First-principles data

rev-vdW-DF2 run on Zr5B4 (R-3m) finished: density of states N(E) averaged over approximately EF ± 0.2 eV = 0.711 states/eV per atom
DFT (PBEsol) run on HfZrTa2NbC5 (Imm2), -1.5% biaxial strain in the (001) plane finished: density of states N(E) averaged over approximately EF ± 0.2 eV = 0.313 states/eV per atom, strain energy = 10.71 meV per atom, mean in-plane stress σ∥ (positive = tensile) = -10.13 GPa
r²SCAN+D3(BJ) run on VTe2 (R3m) finished: density of states N(E) averaged over approximately EF ± 0.2 eV = 0.223 states/eV per atom, Fermi velocity averaged over the Fermi surface = 1.789 10⁵ m/s, degree of spin polarisation around EF = 70.27 %, largest local magnetic moment (spin contribution) = 1.193 Bohr magnetons
DFT (r2SCAN) run on Sc3GeN (Pm-3m) finished: density of states N(E) averaged over approximately EF ± 0.2 eV = 0.561 states/eV per atom
DFT (LDA) run on Al2Co5Ni (I4/mmm), keeping the Fe2Co5Ni lattice finished: density of states N(E) averaged over approximately EF ± 0.2 eV = 1.486 states/eV per atom, degree of spin polarisation around EF = -24.04 %, largest local magnetic moment (spin contribution) = 0.528 Bohr magnetons
DFT (LDA) run on Pd2Se3 (R-3m), at 3 GPa finished: density of states N(E) averaged over approximately EF ± 0.2 eV = 0.525 states/eV per atom
hybrid DFT (HSE06) run on Ti2TaNi (Ama2) finished: density of states N(E) averaged over approximately EF ± 0.2 eV = 0.469 states/eV per atom
AM05 run on Hf2TaTe6 (C2/m) finished: density of states N(E) averaged over approximately EF ± 0.2 eV = 0.445 states/eV per atom
rMS-RPBEl run on FeB-type TiSi (Pnma), [010], [001] shear strain component = +1.5% finished: density of states N(E) averaged over approximately EF ± 0.2 eV = 0.292 states/eV per atom, strain energy = 0.995 meV per atom, shear stress = 1.420 GPa
DFT (PBEsol) run on Ta5Mn4Ni (P4/mmm), at 16 GPa finished: density of states N(E) averaged over approximately EF ± 0.2 eV = 0.544 states/eV per atom
DFT (PBEsol) run on FeCo5Ga2 (I4/mmm) finished: density of states N(E) averaged over approximately EF ± 0.2 eV = 0.932 states/eV per atom, degree of spin polarisation around EF = -57.91 %, largest local magnetic moment (spin contribution) = 2.677 Bohr magnetons
SCAN run on Bi5As4Se (Immm) finished: density of states N(E) averaged over approximately EF ± 0.2 eV = 0.385 states/eV per atom
LDA (VWN) run on cubic PbVO3 finished: density of states N(E) averaged over approximately EF ± 0.2 eV = 0.370 states/eV per atom, degree of spin polarisation around EF = 13.11 %, largest local magnetic moment (spin contribution) = 0.272 Bohr magnetons
DFT (r2SCAN) run on NiAgCu6 (P2/m), at 2.5 GPa finished: density of states N(E) averaged over approximately EF ± 0.2 eV = 0.345 states/eV per atom
DFT (r2SCAN) run on Ti2Mo5 (R-3m) finished: density of states N(E) averaged over approximately EF ± 0.2 eV = 0.746 states/eV per atom
DFT (r2SCAN) run on LaPtGe2 (Cmcm) finished: density of states N(E) averaged over approximately EF ± 0.2 eV = 0.337 states/eV per atom
DFT (PBEsol) run on ScTi4Al5 (P4/mmm), keeping the ScTi4In5 lattice (remark: doubtful) finished: density of states N(E) averaged over approximately EF ± 0.2 eV = 1.006 states/eV per atom, largest local magnetic moment (spin contribution) = 0.297 Bohr magnetons
TM run on In4Sb (P-3m1) finished: density of states N(E) averaged over approximately EF ± 0.2 eV = 0.504 states/eV per atom
LDA (VWN) run on Y2Pd4In3 (P-3m1) finished: density of states N(E) averaged over approximately EF ± 0.2 eV = 0.466 states/eV per atom
DFT (r2SCAN) run on MnB4 (Immm), +3% shear strain between [001] and [100] finished: density of states N(E) averaged over approximately EF ± 0.2 eV = 0.099 states/eV per atom, degree of spin polarisation around EF = -21.18 %, largest local magnetic moment (spin contribution) = 0.716 Bohr magnetons, strain energy = 5.084 meV per atom, shear stress = 7.451 GPa
hybrid DFT (HSE06) run on TaOF2 (P4/mmm) finished: density of states N(E) averaged over approximately EF ± 0.2 eV = 0.292 states/eV per atom, Fermi velocity averaged over the Fermi surface = 7.093 10⁵ m/s
DFT (r2SCAN) run on CrHfTaC3 (Imm2) finished: density of states N(E) averaged over approximately EF ± 0.2 eV = 0.253 states/eV per atom, degree of spin polarisation around EF = 41.35 %, largest local magnetic moment (spin contribution) = 2.593 Bohr magnetons
r²SCAN+rVV10 run on Zr6WSb2 (P-62m) finished: density of states N(E) averaged over approximately EF ± 0.2 eV = 0.721 states/eV per atom
DFT (LDA) run on Ti6ZnGa (Pm-3), +1.5% biaxial strain parallel to (001) finished: density of states N(E) averaged over approximately EF ± 0.2 eV = 0.896 states/eV per atom